DFT results

According to HSE, the (111) triclinic CoAuF$_{6}$ surface in P-1, No. 2 (outermost layer F (out of CoAuF$_{2}$), subsurface half a layer of F, half a layer of F, CoAuF (out of CoAuF$_{2}$) and 2 F, from the bulk band edges) has an electron affinity of 7.5 eV.